Computed values

Q: What does r²SCAN give for Mn3Sc3Se8 (No. 166)?
A: The ab-plane effective electron mass is 1.7 m_e and the me*[001] is 0.92 m_e.

Q: What does r²SCAN+rVV10 give for In4(P2S6)3 (P21/c)?
A: The number of electrons in occupied 5s states per In atom is 1.0, the barycentre of the filled part of the In 5s band referenced to the valence band edge Ev is -6.14 eV, the number of electrons in occupied 5p states per In atom is 1.6, the number of electrons in occupied 3p states per P atom is 2.9, the number of electrons in occupied 3p states per S atom is 4.5 and the barycentre of the filled part of the S 3p band referenced to the valence band edge Ev is -2.55 eV.

Task: estimate the r²SCAN result for ordered SrGa1.5Al0.5 (No. 187).
Answer: reflectance dip wavelength 510 nm and R_min at the reflectivity dip 29 %

Q: What does r²SCAN give for Fe3Rh (P4/mmm)?
A: The E_f is -0.17 eV atom⁻¹.

Q: What does r²SCAN give for Ca3IrAl3Ge2 (No. 189)?
A: The Ca 3d projected DOS at the Fermi level (states/eV per Ca atom) is 0.53, the Ir 5d projected DOS at the Fermi level (states/eV per Ir atom) is 0.55, the Al 3p projected DOS at the Fermi level (states/eV per Al atom) is 0.74, the Ge 4s projected DOS at the Fermi level (states/eV per Ge atom) is 0.023 and the Ge 4p projected DOS at the Fermi level (states/eV per Ge atom) is 0.58.

Task: estimate the r²SCAN result for SmCdB5O10 (P21/c).
Answer: electron DOS effective mass 0.71 m_e, effective conduction band density of states (300 K) 1.5e+19 cm^-3, energy distance from the lowest conduction band to the next 0.71 eV, mh* 10 m_e, valence-band density-of-states effective mass 10 m_e and 300 K effective density of valence-band states NV 8.2e+20 cm^-3

Q: What does r²SCAN + spin-orbit coupling give for SrCaPdO3 (No. 44)?
A: The spin-splitting energy ΔE (VB) is 7 meV, the conduction-band spin splitting is 2 meV and the SOC-induced spin-splitting parameter α (conduction band) is 0.29 eV Å.

Q: What does r²SCAN give for Zr2Ir4GaSi3 (No. 115)?
A: The Zr 4d projected DOS at the Fermi level (states/eV per Zr atom) is 1.14, the Ir 5d projected DOS at the Fermi level (states/eV per Ir atom) is 0.34, the Ga 4s projected DOS at the Fermi level (states/eV per Ga atom) is 0.044, the Ga 4p projected DOS at the Fermi level (states/eV per Ga atom) is 0.31 and the Si 3p projected DOS at the Fermi level (states/eV per Si atom) is 0.18.

Task: estimate the r²SCAN result for Ca2Pd4Ge3Bi (P-4m2).
Answer: interband ε2 at 3 eV 5.5 and interband ε2 at 5 eV 7.1

Task: estimate the HSE result for TlPd2F5 (No. 74).
Answer: calculated min. direct gap 2.35 eV

Q: What does r²SCAN+rVV10 give for C32H20B2F20P2 (No. 2)?
A: The number of electrons in occupied 3p states per P atom is 2.7, the barycentre of the filled part of the P 3p band referenced to the valence band edge Ev is -3.08 eV, the number of electrons in occupied 2p states per F atom is 5.2 and the barycentre of the filled part of the F 2p band referenced to the valence band edge Ev is -6.10 eV.

Q: What does r²SCAN give for Ta2NbC2 (No. 15)?
A: The interband ε2 at 3 eV is 15 and the interband ε2 at 5 eV is 12.

Task: estimate the r²SCAN result for Hf3Mo2Pd (Cmmm).
Answer: density of states at the Fermi energy including spin-orbit interaction 1.01 per eV per atom

Q: What does r²SCAN give for PrDyS3 (Pnma)?
A: The electron effective mass along [010] is 0.38 m_e, the me*[001] is 0.39 m_e and the electron effective mass along a is 0.43 m_e.

Task: estimate the r²SCAN+rVV10 result for C20H11ClN2O3 (P-1).
Answer: mean Bader basin volume V_Bader of C 9.5 Å³, mean Bader basin volume V_Bader of H 5.6 Å³, mean Bader basin volume V_Bader of O 16.4 Å³, mean Bader basin volume V_Bader of N 18.7 Å³ and mean Bader basin volume V_Bader of Cl 29.3 Å³

Task: estimate the r²SCAN+rVV10 shifted to the HSE06 gap result for C13H13BrO3 (No. 9).
Answer: photon energy hν at the 1 per micron onset of direct absorption 4.99 eV, calculated absorption edge offset above Eg 0.01 eV, photon energy hν at the 10 per micron onset of direct absorption 5.05 eV, direct optical absorption coefficient α at λ = 589 nm 0.00 per μm and maximum theoretical PV efficiency for a 0.5-micrometer-thick absorber (direct absorption only) 0.0 %